Simulation summary

We ran vdW-DF-cx on tetragonal TaSb2 [P4/nmm, No. 129] (on the lattice of HfSb2) and found that its density of electronic states g(E) within roughly 0.2 eV on either side of the Fermi level is 0.572 states/eV per atom.
When monoclinic ZnCd2C3N6 [C2/m, No. 12] (+2% biaxial strain in the (010) plane) is calculated with optPBE-vdW, the strain energy is 6.084 meV atom⁻¹ and the mean in-plane normal stress in the tension-positive convention is 3.856 GPa.
We ran PBEsol on Gd3CoSn [Pm-3m] and found that its elastic stiffness coefficient c44 is 30.11 GPa, its largest single-site spin moment (m_max) is 6.872 μB, its Hill-averaged Poisson ratio is 0.272, its polycrystalline longitudinal sound velocity is 3.386 km s⁻¹, its transverse sound velocity vt of the polycrystalline aggregate is 1.894 km s⁻¹ and its Debye characteristic temperature from elastic data is 212.4 K.
When RhNiCu2 [Pmm2] is calculated with PET-OMat-S (machine-learned potential), the frequency of the highest optical mode at Γ in the computed cell is 264.9 1/cm.